First-principles data

crystal	space group	case	functional	remark	result
a-SiC:H (42 at.% H, Si₄₀C₄₄H₆₀)	-	reaction Si-H + H2S → Si-SH + H2 of one molecule with one Si-H bond, at one 1.48 Å bond picked as typical, with the attacked Si bonded to 1 H, 1 C and 2 Si, and the leaving H to 1 Si, at the transition state	r2SCAN+rVV10	the glass is a bond-switching model	net Bader charge of the silicon atom under attack 0.55 e; leaving H Bader charge -0.05 e; net Bader charge on the reacting molecule's S -0.41 e; q_Bader(transferred H) 0.02 e
O transfer to the surface (MoO₂Br₂* → MoOBr₂* + O*) on the Si-terminated Mo₃Si(110) slab with a preadsorbed H layer of 14.8 atoms nm⁻²	-	supercell area of 1.35 nm²	harmonic transition-state theory on RPBE//rev-vdW-DF2	the barrier may be too high, as the path starts above the reactants' lowest state; the layer rearranges into a higher form than its reference, and a lower one may exist; may be too fast, as any rise to the separated fragments isn't counted	base-10 logarithm of the reaction probability per incident gas molecule at 300 °C, if not blocked by the layer -7.0
amorphous In-Ga-Zn oxide (In:Ga:Zn = 10:1:1)	-	O atom (bonded to 2 In and 1 Ga; 3.57 Å from the defect) at an O vacancy with one H 2.5 Å away (charge -1; as H on metal; the missing O was bonded to 3 In and 1 Ga; the metals nearest to the vacant site are Ga at 1.6 Å, In at 2.1 Å, In at 2.2 Å, In at 2.4 Å and In at 3.6 Å)	HSE06 on r2SCAN geometries	such values missed their lab check; a learned potential made the glass; the structure isn't a minimum in HSE06; metals trap two of the electrons, and in HSE06 such forms are almost never as stable as charge +1	¹⁷O QCC (C_Q) -5.16 MHz
α-quartz GeO₂	P3₁21	Y-Al pair (YGe–AlGe), lowest-energy structure taken separately for each charge	DFT-r2SCAN	not checked against measurements	relaxation volume in charge state 0 18.0 Å3; dE_f/dε for biaxial strain in the (001) plane, tension positive, q = 0 -131 meV/%; lowest slope of formation energy vs. tensile strain among defect orientations, uniaxial stress along [100], charge 0 -115 meV/%; maximum ∂E_form/∂ε over orientations, uniaxial tension along [100] with lateral relaxation, charge state 0 17 meV/%